Calculated properties

[LAK on r2SCAN geometries] amorphous InGaZnO₄ quenched at 3 K/ps, O atom (bonded to 2 In and 1 Ga; 3.89 Å from the defect) at interstitial H (charge +1; as a hydroxyl; nearest metals Zn at 2.4 Å, In at 2.6 Å, In at 2.7 Å, In at 2.8 Å and In at 2.8 Å) (remark: such values missed their lab check; a learned potential made the glass): ¹⁷O QCC (C_Q) = 5.25 MHz